Simulation summary

[r2SCAN+rVV10] Bi₃TaO₇ (P1̄), (110) facet: surface energy = 0.72 J/m²
[r2SCAN] SmPdCd (P6̄2m), (101̄0) facet: surface energy = 1.16 J/m²